Computed values

Formula, Symmetry, Method, Volume [Å³/atom]
tetragonal Cu₂ZnTiS₄, "P-42m, tetragonal", hybrid DFT (HSE06), 21.7